DFT results

r²SCAN predicts that monoclinic AlB3PNAs2 (space group Cm, No. 8) has a mean distance from P to its 4 nearest neighbours of 2.077 Å and a mean distance from N to its 4 nearest neighbours of 1.799 Å.
r²SCAN gives monoclinic In5GaP2Sb4 (space group Cm, No. 8) a mean distance from P to its 4 nearest neighbours of 2.595 Å.
r²SCAN predicts that monoclinic Al5N2Sb2P (space group Cm, No. 8) has a mean distance from P to its 4 nearest neighbours of 2.376 Å and a mean distance from Sb to its 4 nearest neighbours of 2.628 Å.
r²SCAN gives monoclinic In2Ga2AsP2Sb (space group P2, No. 3) a mean distance from P to its 4 nearest neighbours of 2.502 Å and a mean distance from As to its 4 nearest neighbours of 2.562 Å.
HSE06 gives monoclinic In2Ga2As3P (space group C2, No. 5) a mean distance from P to its 4 nearest neighbours of 2.476 Å and a mean distance from As to its 4 nearest neighbours of 2.548 Å.
r²SCAN predicts that monoclinic In4NSbPAs (space group Cm, No. 8) has a mean distance from P to its 4 nearest neighbours of 2.562 Å and a mean distance from Sb to its 4 nearest neighbours of 2.802 Å.